Computed values

Formula & Space group & Method & Result & lab value \\
\hline
caesium bromide (CsBr) & No. 194 & r2SCAN & mean electronic relative permittivity 2.456; long-wavelength refractive index (mean over directions) 1.567; birefringence (extraordinary less ordinary index) 0.022 & CsBr (Pm-3m): electronic permittivity 2.78 (square of refractive index), refractive index 1.67 (infrared optical material) \\
Nb4CN3 & No. 10 & BEEF-vdW & volume 11 Å³ per atom & - \\